Computed values

GaIn$_{4}$BAs$_{6}$ (P1), neutral In vacancy defect (site 3 of 4), 36-atom supercell; PBEsol; computed energy of the lowest unoccupied state relative to the highest occupied state: 0.000 eV
NaSrVF6 (P312), neutral H interstitial, 27-atom cell; PBE0; computed energy of the lowest unoccupied state relative to the highest occupied state: 1.527 eV; total spin moment per cell: 7 μB; largest on-site spin moment: 2.347 μB
Li$_{2}$CrF$_{6}$ (lithium chromium fluoride) (P4$_{2}$/mnm); PBE0; computed energy of the lowest unoccupied state relative to the highest occupied state: 3.920 eV; largest on-site spin moment: 1.732 μB
CoB$_{2}$SnO$_{6}$ (R$\bar{3}$), F incorporated on the O sublattice, 1 out of 18; HSE06; computed energy of the lowest unoccupied state relative to the highest occupied state: 0.122 eV; total spin moment per cell: 8 μB; largest on-site spin moment: 2.755 μB
Hg3ZnSeTe3 (Pmm2); WC; computed energy of the lowest unoccupied state relative to the highest occupied state: 0.000 eV
Si$_{7}$Ge$_{3}$Sn$_{4}$ (P1), Sb incorporated on the Sn sublattice (next to 1 Si and 3 Sn), 1 out of 8; HSE06; computed energy of the lowest unoccupied state relative to the highest occupied state: 0.000 eV
half-Heusler LuPtSb (F-43m), Pb substituting for Sb, 1 in 8; mBEEF; computed energy of the lowest unoccupied state relative to the highest occupied state: 0.000 eV
hafnon (hafnium silicate), Mg incorporated on the Si sublattice, 1 out of 6; DSH (remark: doubtful: the run may have ended in a false, metastable or unconverged electronic or spin state); computed energy of the lowest unoccupied state relative to the highest occupied state: 0.000 eV